Calculations on the 2D heterostructure YOBr/HfSeS with r2SCAN+rVV10 with HSE06 band edges yield a CBO (YOBr − HfSeS) of 2.60 eV.